cubic NbFe5 in F-43m, under 6 GPa pressure
functional: HSE06
lowest q = 0 optical phonon frequency ν_opt (minus sign if imaginary): 156.4 cm^-1

Ru4GeSi3 in R3, at 8 GPa
functional: r2SCAN
lowest q = 0 optical phonon frequency ν_opt (minus sign if imaginary): 159.6 cm^-1
κ_l,avg (300 K): 13.77 W/mK
basal-plane (⊥ c) lattice thermal conductivity at T = 300 K: 13.34 W/mK
lattice thermal conductivity κ_L along c at 300 K: 14.63 W/mK
isotropic average of the lattice thermal conductivity tensor at 300 K in the absence of isotopic disorder: 14.25 W/mK

tetragonal ZrWFe2 in P4/mmm
functional: PBEsol
lowest q = 0 optical phonon frequency ν_opt (minus sign if imaginary): 105.2 cm^-1

tetragonal Au2AgZn in P4/mmm
functional: PET-MAD-S 1.6 (machine-learned potential)
lowest q = 0 optical phonon frequency ν_opt (minus sign if imaginary): 56.08 cm^-1

Ba2Ag2SeTeF2 in P4mm, +1.5% biaxial strain in the (100) plane
functional: r2SCAN
lowest q = 0 optical phonon frequency ν_opt (minus sign if imaginary): 36.90 cm^-1

rhombohedral ordered Ga0.5Al0.5P in R3m, +1.5% (0001) biaxial strain
functional: r2SCAN
lowest q = 0 optical phonon frequency ν_opt (minus sign if imaginary): 97.92 cm^-1

tetragonal AgCd2AlTe4 in I-42m, under 1.5 GPa pressure
functional: LDA
lowest q = 0 optical phonon frequency ν_opt (minus sign if imaginary): 30.35 cm^-1

monoclinic platinum monogermanide in C2/m, under 2 GPa pressure
functional: PBEsol
lowest q = 0 optical phonon frequency ν_opt (minus sign if imaginary): 55.85 cm^-1

C15 ZrCr2 in Fd-3m
functional: SG4
lowest q = 0 optical phonon frequency ν_opt (minus sign if imaginary): 190.0 cm^-1

rhombohedral Pb2Zn3S2Se3 in R3m
functional: PBEsol
lowest q = 0 optical phonon frequency ν_opt (minus sign if imaginary): -26.53 cm^-1

tetragonal V4W in I4/m
functional: r2SCAN
lowest q = 0 optical phonon frequency ν_opt (minus sign if imaginary): 172.6 cm^-1

monoclinic Sr2PdTeO6 in C2/m
functional: PBEsol
lowest q = 0 optical phonon frequency ν_opt (minus sign if imaginary): 111.5 cm^-1
one-third of the trace of the high-frequency dielectric tensor: 5.064
κ_l,avg (300 K): 7.086 W/mK
isotropic average of the lattice thermal conductivity tensor at 300 K in the absence of isotopic disorder: 7.123 W/mK
directionally averaged long-wavelength refractive index: 2.250